Computed values

With PBE+U, we obtain for La4TlNiO8 (Cmmm) a magnetic moment per atom of 0.09 μ_B/atom.